First-principles data

We ran HSE06 hybrid DFT on Li4 Mn3 Ni1 O16 P4 (Pm, no. 6) and found that its calculated min. direct gap is 4.19 eV.

When C14H11Cl2N (P21, no. 4) is calculated with r2SCAN+rVV10, the calculated min. direct gap is 2.40 eV.